Computed values

Measurements on Cs2 S1 (Pnma) find a bulk modulus of 6.7 GPa. According to a learned potential, Reuss's bound at 300 K, on a structure that the potential relaxed and DFT didn't, Cs2 S1 (Fm-3m) has a bulk modulus in the Reuss approximation at 300 K computed with a machine-learned force field of 15.5 GPa.
According to a learned potential, Reuss's bound at 300 K, on a structure that the potential relaxed and DFT didn't, Co17 O24 V1 (P-3m1) has a bulk modulus in the Reuss approximation at 300 K computed with a machine-learned force field of 218.4 GPa.
At the PET-OMAD, Reuss's bound at 300 K (on a structure that the potential relaxed and DFT didn't) level, B1 Li1 O2 (Pna21) shows a bulk modulus in the Reuss approximation at 300 K computed with a machine-learned force field of 145 GPa.
According to PET-OMAD, Reuss's bound at 300 K (on a structure that the potential relaxed and DFT didn't), Li2 Na1 P2 Y1 (P-3m1) has a bulk modulus in the Reuss approximation at 300 K computed with a machine-learned force field of 31 GPa.
According to PET-MAD, Reuss's bound at 300 K (on a structure that the potential relaxed and DFT didn't), In1 Mo1 O7 V1 (R3) has a bulk modulus in the Reuss approximation at 300 K computed with a machine-learned force field of 15 GPa.
According to a learned potential, Reuss's bound at 300 K, on a structure that the potential relaxed and DFT didn't, Sm2MoSiO8 (I-4m2) has a bulk modulus in the Reuss approximation at 300 K computed with a machine-learned force field of 134.6 GPa.
At the a learned potential, Reuss's bound at 300 K, on a structure that the potential relaxed and DFT didn't level, CaMgP2Se6 (Pc) shows a bulk modulus in the Reuss approximation at 300 K computed with a machine-learned force field of 36.1 GPa.
According to PET-OMat, Reuss's bound at 300 K (on a structure that the potential relaxed and DFT didn't), KLaCo4P4 (P4/mmm) has a bulk modulus in the Reuss approximation at 300 K computed with a machine-learned force field of 55 GPa.
At the a learned potential, Reuss's bound at 300 K, on a structure that the potential relaxed and DFT didn't level, MgHgTe2 (I-42d) shows a bulk modulus in the Reuss approximation at 300 K computed with a machine-learned force field of 43.8 GPa.
At the a learned potential, Reuss's bound at 300 K, on a structure that the potential relaxed and DFT didn't level, Ba1 K2 Te2 (P-3m1) shows a bulk modulus in the Reuss approximation at 300 K computed with a machine-learned force field of 20 GPa.
At the PET-OMAD, Reuss's bound at 300 K, on a structure that the potential relaxed and DFT didn't level, SrCu2 (P6/mmm) shows a bulk modulus in the Reuss approximation at 300 K computed with a machine-learned force field of 37.9 GPa.
According to PET-OMAD, Reuss's bound at 300 K (on a structure that the potential relaxed and DFT didn't), Ag1 Al1 Be3 O5 (R3m) has a bulk modulus in the Reuss approximation at 300 K computed with a machine-learned force field of 183 GPa.
At the PET-OMAD, Reuss's bound at 300 K (on a structure that the potential relaxed and DFT didn't) level, Al1 O6 Re1 Ru1 (P42nm) shows a bulk modulus in the Reuss approximation at 300 K computed with a machine-learned force field of 233 GPa.
At the a learned potential, Reuss's bound at 300 K, on a structure that the potential relaxed and DFT didn't level, Gd1 Mn2 Na3 O6 (P-1) shows a bulk modulus in the Reuss approximation at 300 K computed with a machine-learned force field of 77.5 GPa.
At the a learned potential, Reuss's bound at 300 K, on a structure that the potential relaxed and DFT didn't level, Cd1 F6 Mg2 (P-31m) shows a bulk modulus in the Reuss approximation at 300 K computed with a machine-learned force field of 89.4 GPa.